Calculated properties

## interstitial H near the interface of HfO2/SiO2 on Si(001), 0.2 Å into the Si from interface 1, the upper (001) face of Si against SiO2, bonded to 2 Si at charge +1, bonded to 1 Si at charge -1
hybrid DFT (HSE06) results
remark: one site in one model; this method missed its lab check; includes rebonding
vertical transition level relative to the Si valence band maximum, q = +1 → 0: 1.09 eV
E_rel (q: +1 → 0, after the vertical transition): 0.38 eV
vertical transition level relative to the Si valence band maximum, q = 0 → +1: 0.25 eV
E_rel (q: 0 → +1, after the vertical transition): 0.46 eV
mass-weighted displacement ΔQ between charge states +1 and 0: 5.5 amu^½ Å

## SiO2/Si(110), Si dangling bond (backed by three Si, a centre of the Pb family) near the interface, 1.0 Å into the Si from interface 1
hybrid DFT (HSE06) results
remark: one site in one model; this method failed its lab check
vertical transition level relative to the Si valence band maximum, q = 0 → -1: 1.30 eV
E_rel (q: 0 → -1, after the vertical transition): 0.37 eV
vertical transition level relative to the Si valence band maximum, q = -1 → 0: 0.48 eV
E_rel (q: -1 → 0, after the vertical transition): 0.44 eV
mass-weighted displacement ΔQ between charge states 0 and -1: 2.9 amu^½ Å

## nitrogen vacancy (V_N) in the vicinity of the Si3N4/Si(001) interface, 0.1 Å into the Si from interface 1, at a site bonded to 3 Si
hybrid DFT (HSE06) results
remark: one site in one model; this method missed its lab check
vertical transition level relative to the Si valence band maximum, q = 0 → -1: 1.24 eV
E_rel (q: 0 → -1, after the vertical transition): 0.43 eV
vertical transition level relative to the Si valence band maximum, q = -1 → 0: 0.38 eV
E_rel (q: -1 → 0, after the vertical transition): 0.42 eV
mass-weighted displacement ΔQ between charge states 0 and -1: 3.0 amu^½ Å

## silicon monovacancy near the interface of Si4O5N2 with the (001) face of silicon, 1.8 Å into the Si from interface 2, at a site bonded to 4 Si
hybrid DFT (HSE06) results
remark: one site in one model; includes a wider rearrangement of the stack; not converged with the cell's size; this method missed its lab check; includes rebonding
vertical transition level relative to the Si valence band maximum, q = -1 → 0: 0.47 eV
E_rel (q: -1 → 0, after the vertical transition): 0.39 eV
mass-weighted displacement ΔQ between charge states 0 and -1: 12.9 amu^½ Å